rev-vdW-DF2 predicts that SiHCH<sub>3</sub>* on NiSi(010) (Ni/Si termination, cell with b < a < c) (remark: some starts fell apart, so it may be short-lived) has a shortest bond from adsorbate Si to surface Si of 2.31 Å, a shortest bond from adsorbate Si to surface Ni of 2.53 Å, a shortest bond from adsorbate H to surface Ni of 1.68 Å, a C-H bond length within the adsorbate of 1.10 Å, a C-Si bond length within the adsorbate of 1.88 Å and a Si-H bond length within the adsorbate of 1.61 Å.

HSE06 predicts that interstitial H near the interface of Al2O3 on Ge(001) (0.7 Å into the amorphous Al2O3 from interface 1, the upper (001) face of Ge against Al2O3, bonded to 1 O at charge +1, bonded to 1 O at charge -1) (remark: one site in one model; the H stays a proton, with its electrons on the stack's own atoms; its depth differs with its charge) has a net spin moment (charge state -1) of 0.00 μB, a length of the H atom's shortest bond, to O (charge state -1) of 0.959 Å and an intrinsic atomic orbital (IAO) charge of the H atom (charge state -1) of 0.42 e.